Computed values

[HISS] a Si dangling bond (backed by three O) with added Br near the interface of SiO2 on the polar faces of 4H-SiC, 4.6 Å into the amorphous SiO2 from interface 1, the Si face, (0001), of 4H-SiC against SiO2 (remark: one site in one model; shallow levels aren't counted; a lower structure may be missing): energetically favoured defect charge q throughout the energy gap of 4H-SiC = 0.00 e